Computed values

caesium manganese chloride [R$\bar{3}$m, #166], uniaxially strained by +3% along [1$\bar{1}$00]
functional: PET-OMat-S (machine-learned potential)
remark: not the ground state
strain-induced change in total energy: 1.977 meV per atom
axial stress under uniaxial loading (tensile positive): 0.705 GPa

MnNiO$_2$ [P4/mmm, #123]
functional: PBEsol
magnetic moment per atom: 1.42 μB per atom

cubic barium difluoride, biaxially strained by -3% in the (110) plane, cell otherwise fixed
functional: PW91
strain-induced change in total energy: 17.55 meV per atom
average in-plane stress (σ$_{xx}$ + σ$_{yy}$)/2 (tensile > 0): -4.407 GPa

barium nickel tetrafluoride [Cmc2$_1$, #36], uniaxially strained by -1.5% along [100]
functional: vdW-DF
remark: doubtful
average electron effective mass: 1.84 m₀

WTeO$_6$ [P4/mmm, #123]
functional: SevenNet-0 (machine-learned potential)
Hill-averaged shear modulus G$_H$: 115.7 GPa
polycrystalline Young's modulus (Hill): 285.2 GPa
ν$_H$: 0.232
v$_L$ (polycrystal): 7.436 km/s
transverse acoustic velocity v$_T$ in polycrystalline form: 4.390 km/s
θ$_D$ from the mean sound velocity: 599.6 K

Ba$_3$AlNbO$_7$ [I4mm, #107]
functional: PBEsol
average volume per atom: 14.4 A^3/atom

MnMoN$_2$ [P$\bar{6}$m2, #187], (11$\bar{2}$0) in-plane biaxial strain of +1%
functional: SevenNet-l3i5 (machine-learned potential)
strain-induced change in total energy: 3.141 meV per atom
average in-plane stress (σ$_{xx}$ + σ$_{yy}$)/2 (tensile > 0): 5.260 GPa

HfZrB2 [P4/mmm]
functional: PBE
lowest Γ-point phonon frequency excluding acoustic modes (imaginary reported as negative): 140.9 cm-1

WSnSe4 [P-6m2]
functional: rev-vdW-DF2
elastic stiffness constant C$_{33}$: 36.63 GPa
elastic stiffness constant C$_{44}$: 5.09 GPa
ν$_H$: 0.310

AuI, sheet
functional: PBE0@PBE
electron affinity: 2.26 eV

CoCu [Cm, #8]
functional: r²SCAN
remark: doubtful: it includes the strain energy of another functional's geometry
formation energy from the elements: 0.12 eV/atom

MoReS$_2$Se$_2$, sheet, both in-plane lattice constants changed by +1%
functional: PBE+SOC
remark: doubtful
work function: 4.71 eV